## substitutional Se at the N dangling-bond site (two Si neighbours) close to the Si3N4/GaN polar-face interfaces, a-Si3N4/GaN(000-1) N-face, interface 2, 2.5 Å into the a-Si3N4
HSE06 results
remark: one site in one model; shallow levels aren't counted
equilibrium charge state with E_F = E_VBM of GaN: 2 e
thermodynamically stable charge state at E_F = E_CBM in GaN: 0.00 e

## O vacancy with 2 N in place of 2 O beside it near the interface of Al2SiO5 on GaN(0001), a-Al2SiO5/GaN(0001) Ga-face, interface 1, 0.8 Å into the a-Al2SiO5
HSE06 results
remark: one site in one model; shallow levels aren't counted; involves a charge at which two N have bonded as N2 or its anion; the defect moves or rebonds away from this site; includes a wider rearrangement of the stack; its depth differs with its charge
equilibrium charge state with E_F = E_VBM of GaN: 4 e
thermodynamically stable charge state at E_F = E_CBM in GaN: -2 e

## Ga dangling bond (backed by three N) after Br addition, near the interface of SiO2 on the polar faces of GaN, 0.7 Å into the GaN from its (0001) gallium-face interface with SiO2 (interface 1)
HISS results
remark: one site in one model; shallow levels aren't counted; a lower structure may be missing; the passivant also bonds to other atoms; the passivant doesn't stay bonded at the defect; the defect moves or rebonds away from this site
equilibrium charge state with E_F = E_VBM of GaN: 2 e
thermodynamically stable charge state at E_F = E_CBM in GaN: 0.00 e